rev-vdW-DF2 gives BHCl<sub>2</sub>* dissociation to BCl<sub>2</sub>* + H* at the (0001) surface of cobalt a B-H distance in the transition state (breaking bond) of 1.90 Å, a magnitude of the transition state's imaginary frequency (rigid slab) of 609 cm-1, a net Bader charge on the adsorbate in the transition state of -0.49 e and a zero-point correction to the forward barrier of -0.11 eV.
rev-vdW-DF2 gives the reaction BH3* + F* → BH2* + HF* on Mo(110) precovered with 7.1 F per nm² (1.12 nm² cell) (remark: the layer rearranges into a higher form than its reference, and a lower one may exist) a B-H distance in the transition state (breaking bond) of 1.89 Å, a H-F distance in the transition state (forming bond) of 1.17 Å, a magnitude of the transition state's imaginary frequency (rigid slab) of 887 cm-1, a net Bader charge on the adsorbate in the transition state of -0.95 e and a zero-point correction to the forward barrier of -0.14 eV.
rev-vdW-DF2 predicts that the reaction BH3* + F* → BH2* + HF* on W(110) has a B-H distance in the transition state (breaking bond) of 1.78 Å, a H-F distance in the transition state (forming bond) of 1.08 Å, a magnitude of the transition state's imaginary frequency (rigid slab) of 239 cm-1, a net Bader charge on the adsorbate in the transition state of -1.04 e and a zero-point correction to the forward barrier of -0.08 eV.
rev-vdW-DF2 gives the BH(a) → B(a) + H(a) dissociation step on the Ru(10-11) facet a B-H distance in the transition state (breaking bond) of 1.70 Å, a magnitude of the transition state's imaginary frequency (rigid slab) of 539 cm-1, a net Bader charge on the adsorbate in the transition state of -0.22 e and a zero-point correction to the forward barrier of -0.06 eV.
rev-vdW-DF2 gives BH<sub>2</sub>OC(CH<sub>3</sub>)(CHC(CH<sub>3</sub>)(O))(a) → BHOC(CH<sub>3</sub>)(CHC(CH<sub>3</sub>)(O))(a) + H(a) on nickel(111) a B-H distance in the transition state (breaking bond) of 1.74 Å, a magnitude of the transition state's imaginary frequency (rigid slab) of 544 cm-1, a net Bader charge on the adsorbate in the transition state of -0.72 e and a zero-point correction to the forward barrier of -0.09 eV.
rev-vdW-DF2 predicts that the reaction BH* → B* + H* on Ir(211) precovered with 14.6 F per nm² (1.09 nm² cell) (remark: the layer has a lower arrangement that the search missed; the layer rearranges into a lower form than its reference) has a B-H distance in the transition state (breaking bond) of 1.98 Å, a magnitude of the transition state's imaginary frequency (rigid slab) of 371 cm-1, a net Bader charge on the adsorbate in the transition state of 0.39 e and a zero-point correction to the forward barrier of -0.08 eV.
rev-vdW-DF2 predicts that BH<sub>2</sub>F* dissociation to BHF* + H* at the (211) surface of rhodium (remark: further bonds break past the saddle) has a B-H distance in the transition state (breaking bond) of 1.79 Å, a magnitude of the transition state's imaginary frequency (rigid slab) of 311 cm-1, a net Bader charge on the adsorbate in the transition state of 0.07 e and a zero-point correction to the forward barrier of -0.06 eV.